Simulation summary

- amorphous phase of AlN, reaction Al-N + CH3OH → Al-OCH3 + H-N of one molecule with one Al-N bond, mean from a sample of 3 typical bonds: rev-vdW-DF2 on r2SCAN+rVV10 geometries (remark: the same calculation in r2SCAN+rVV10 missed its lab check on reaction energies; a learned potential made the glass; the search is unsure in glasses with a metal; many such bonds gave no path; at some sites the attacked bond doesn't fully break) ΔE_rxn (vs. free molecule + empty glass, negative = favourable) 4.84 eV
- the reaction Al(C2H5)2(dmap)* → Al(C2H5)(dmap)* + C2H5* on Al-terminated θ-CuAl2(001), dmap: 1-dimethylamino-2-propoxide: rev-vdW-DF2 (remark: this method missed its lab check) activation barrier relative to the adsorbed reactant 0.50 eV, energy of the activated complex relative to the reactant in the gas phase -1.31 eV
- bixbyite In2O3 (Ia-3), Ge on In's site next to Zn on In's site, charge +1, spin 1/2, on the In site with 6 O at a mean 2.18 Å and the In site with 6 O at a mean 2.19 Å, about C1 symmetry, nucleus: Ge with 6 O at 1.89 to 1.98 Å, part of the defect, 5.23 Å from the atom with the most spin: PBEsol on HSE06 geometries (remark: a lower, rearranged state exists) Voronoi atomic spin population ρ 0.000 electrons
- alpha-quartz GeO2, vacancy–vacancy defect pair (V_O–V_O), charge +2, atom: Ge with 2 O at 1.80 to 1.83 Å, 1.3 Å from the defect: PBEsol ΔSCF on r2SCAN geometries (remark: such values missed their lab check; an unsure alignment) ΔEB(Ge 2p) relative to the perfect crystal 0.14 eV
- Pd-for-Ni substitution in amorphous Ni50Zr50, mean across local environments, one per site: DFT (r2SCAN) (remark: not checked against measurements; a learned potential made the glass; only 2 sites gave a value) ΔE_sub, reference: bulk Pd, bulk Ni -0.39 eV
- α-cristobalite SiO2(101) slab bearing 4.9 single silanols (≡Si-OH) per square nanometer of surface, band of the O-H stretch of hydrogen-bonded OH bonded to Si (one mode per cell) at the reacting site after the step B-O-H* + Hf(NMe2)4 → B-O-Hf(NMe2)3* + HNMe2 (earlier: BCl3 binds at O-H and loses Cl as HCl, then H2O replaces the grafted group's Cl with OH, releasing HCl (twice)), cell covering 1.6 square nanometres: rev-vdW-DF2 (remark: the product may have lower forms) average bond length for the stretching mode 0.991 angstrom
- beta-Ga2O3, vacancy–carbon defect pair (V_O–C_O), net charge -1, spin state S = 1/2, lattice sites: O (3 × Ga, d_avg = 1.91 Å) and O (4 × Ga, d_avg = 2.01 Å), symmetry ~Cs: PBEsol on HSE06 geometries (remark: this charge is never the stable one) total spin population on the C atoms 0.05 electrons, total spin population on the Ga atoms 0.58 electrons, total spin population on the O atoms 0.37 electrons
- protolytic elimination of CH3OH from Hf(CH3O)(NH2)3 + NH3 to form Hf(NH2)4 in the gas phase: transition-state theory with Eckart tunneling on CCSD(T)//ωB97X-D3(BJ) (remark: the same calculation in ωB97M-V missed its lab check on rates; its basis overbinds saddles with such heavy atoms, so the barrier is probably too low) log10 k_HPL at 100 °C (k in cm³/molecule/s) -19.8, log10 k_HPL at 200 °C (k in cm³/molecule/s) -18.0, log10 k_HPL at 300 °C (k in cm³/molecule/s) -17.1, log10 k_HPL at 400 °C (k in cm³/molecule/s) -16.4
- amorphous HfO2 film on amorphous In2O3, In atom (bonded to 5 O at 2.07 to 2.24 Å; 3.1 Å from the defect's centre; 3.3 Å into the amorphous In2O3 from the interface) at an O vacancy with added N (charge +4; spin moment 1 μB; 0.3 Å into the amorphous In2O3 from the interface) in a stack: PBEsol ΔSCF on HSE06 geometries (remark: atoms' shifts narrowly missed their lab check; one small model of the interface; the mean of any spin-split line; includes a wider rearrangement of the stack; atoms move off their sites) ΔEB(In 3d) relative to the same atom in the defect-free system 0.80 eV
- the gas-phase dissociative electron attachment e⁻ + SnMe3(NiPr2) → SnMe3⁻ + NiPr2: B2GP-PLYP-D3(BJ)//ωB97X-D3(BJ) (remark: not checked against measurements) thermochemical threshold at 0 K 1.16 eV
- monoclinic HfO2 (P21/c), Ta on Hf's site next to interstitial H, net spin 0 μB at charge 0 and 1 μB at charge -1: HISS (remark: the host also self-traps holes; such values missed their lab check) vertical emission energy for radiative hole capture at charge state -1 4.57 eV, E_abs for hole photoemission to the valence band from q = 0 (vertical) 6.52 eV
- second intermediate in the aqueous cleavage of the Si-N bond of Si(NHSiH3)2(NH2)-NHSiH3 (a cluster model of silicon nitride) by two HF, 3 further explicit waters, etchant at 1 mol/L, its parts already together, associative path; at this point: adduct: B3LYP-D4/C-PCM r(Si–N_leaving) 1.860 angstrom, interatomic distance between Si and F in the new bond 1.718 angstrom, angle of the new bond relative to the bond to the leaving group 89 deg
- ordered Hf0.5Zr0.5O2 (P21), calcium atom occupying a zirconium lattice site (Ca_Zr), alloy with an ordered atomic arrangement: DD-RSH-CAM nearest-neighbour Ca–O distance, charge state 0 2.12 angstrom, Ca dopant offset from the lattice site at q = 0 0.24 angstrom, nearest-neighbour Ca–O distance, charge state -2 2.20 angstrom, Ca dopant offset from the lattice site at q = -2 0.06 angstrom
- rocksalt MgO with 2 Zr_Mg and 4 Li_Mg per 16 f.u., lowest-energy configuration found, zero stress, space group C2/m, pseudocubic axes with a ≤ b ≤ c: r2SCAN+rVV10 (remark: not checked against measurements) a-axis lattice constant 4.235 angstrom, cell parameter along the b axis 4.243 angstrom, c 4.243 angstrom, cell volume divided by the number of formula units 19.06 Å^3, max(abs(α − 90°), abs(β − 90°), abs(γ − 90°)) 0.2 deg
- Si0.5Ge0.5(100)-(2×1), with one Cl on each dimer atom, recoil ejection of SiCl from the surface, kick along the outward normal to the group SiCl as a whole, which has 2 Si-Si and 1 Si-Ge bonds to the surface and whose Si lies 2.10 Å below the highest atom, 1.22 nm² cell at 0 K, one trajectory after a recoil of 8.721 eV: r2SCAN molecular dynamics peak restoring force on the SiCl group 4.53 eV/Å, vertical displacement of SiCl at maximum force 1.16 angstrom, ejection angle from the surface normal as the SiCl clears the surface 20 deg, E∥ of SiCl as it clears the surface 0.09 eV, internal (rotational + vibrational) kinetic energy of the ejected SiCl as it comes clear 0.58 eV, kinetic energy Ek of the slab as the SiCl comes free of the surface 0.97 eV
- F-modified W(110) (4.7 F nm⁻² added to the bare surface), recoil ejection of F from the surface, F sitting 0.12 Å below the top atom, 3-fold coordinated to substrate W, one run after a 5.452 eV kick straight out along the normal, lateral cell area 0.85 nm², 0 K: r2SCAN molecular dynamics normal kinetic energy of the F atom at 7.45 fs 4.53 eV, normal kinetic energy of the F atom at 16 fs 3.16 eV, normal kinetic energy of the F atom at 24.5 fs 2.23 eV, normal kinetic energy of the F atom at 36.88 fs 1.47 eV, normal kinetic energy of the F atom at 51.63 fs 1.12 eV, normal kinetic energy of the F atom at 64.92 fs 1.06 eV
- reaction Hf(CH3O)(MeCp)2(CH3)(NH3)* → Hf(CH3O)(MeCp)2(CH3)* + NH3* on Hf/N-terminated HfN(100): RPBE//rev-vdW-DF2 (remark: the barrier may be far too high, as the path may not begin at the reactant's lowest pose; only an estimate, as no saddle converged) activation barrier relative to the adsorbed reactant 0.60 eV
- diamond cubic Si (Fd-3m), Bi on Si's site next to Te on Si's site, in its lowest form at each charge: hybrid DFT (HSE06) lowest of the three principal elastic dipole components, charge +1, Fermi level pinned to the VBM (positive = lattice dilation) 14.3 eV, middle of the three eigenvalues of the elastic dipole P, charge state q = +1, Fermi level pinned at the VBM, P > 0 for expansion 14.3 eV, P_max(q = +1, EF = E_VBM), largest eigenvalue of the elastic dipole tensor (positive = expansion) 19.7 eV
- reaction MoCl5(g) + 9 SiH2I2(g) → MoSi2(s) + 9/2 SiI4(g) + 5/2 SiCl2(g) + 9 H2(g): r2SCAN+rVV10//rev-vdW-DF2 (remark: this method missed its lab check, putting depositions too far uphill) electronic energy change of the reaction, ΔE -0.61 eV, reaction free energy ΔG(T = 200 °C, pi = 1 bar for each gas) -3.57 eV, reaction free energy ΔG(T = 300 °C, pi = 1 bar for each gas) -4.11 eV, reaction free energy ΔG(T = 400 °C, pi = 1 bar for each gas) -4.66 eV
- H loss from CH2OH* to give HCHO* and H* on the N-terminated (10-11) facet of epsilon-TaN: optB88-vdW//rev-vdW-DF2 (remark: the same calculation in rev-vdW-DF2 missed its lab check) activation barrier relative to the adsorbed reactant 0.40 eV
- orthorhombic TiSi2 (titanium silicide) (Cmcm), calcium atom occupying a titanium lattice site (Ca_Ti): DFT (r2SCAN) (remark: not checked against measurements) dissolution energy of Ca with elemental bulk Ca and Ti as reference states 2.55 eV
- diffusion of the interstitial H along the coincidence interface of C54 TiSi2(001) with Ru(0001), matched at 1:3 surface cells, rotated by 29.9°, Ru strained by 2% and 1.4%, with a the shortest axis and c the longest: DFT (r2SCAN) (remark: this method missed its lab check; an idealized interface; the defect probably lies lower away from the interface) defect segregation energy, E_seg, from the TiSi2 bulk to the boundary (negative for attraction) -0.11 eV
- Ni at the Rh(111)/TaN(0001) coincidence interface with N-terminated WC-type TaN, most compressed Rh site, solute density 1/1.00 nm⁻², coincidence cell 16:13, twist 13.9°, ε(TaN) = 1.5%, 1.5%: DFT (r2SCAN) (remark: not checked against measurements; an idealized interface, with no sites tried inside the TaN) dopant or impurity segregation energy, bulk Rh substitutional site as zero (negative if trapped) -0.30 eV
- vapor-phase conversion of Zr(CH3)2Cl2 and Al(CH3)3 into Zr(CH3)3Cl and Al(CH3)2Cl by exchange of ligands: collision-limit rate theory on CCSD(T)//ωB97X-D3(BJ) (remark: not checked against measurements; no saddle was found, and the real rate may be far lower) upper bound on log10 k_HPL at 100 °C (k in cm³/molecule/s) -14.2, upper bound on log10 k_HPL at 200 °C (k in cm³/molecule/s) -13.0, upper bound on log10 k_HPL at 300 °C (k in cm³/molecule/s) -12.2, upper bound on log10 k_HPL at 400 °C (k in cm³/molecule/s) -11.7